Task: estimate the rev-vdW-DF2 result for Zr(CH3NCH2) on Al-terminated D0₂₃-ZrAl3(110).
Answer: minimum bond length from adsorbed-species zirconium to surface aluminum 2.65 angstrom, shortest bond from adsorbate Zr to surface Zr 3.57 angstrom, minimum bond length from adsorbed-species carbon to surface aluminum 2.21 angstrom, minimum bond length from adsorbed-species nitrogen to surface aluminum 1.95 angstrom, zirconium–carbon bond length in the adsorbate 2.38 angstrom and length of the longest C-H bond within the adsorbed species 1.11 angstrom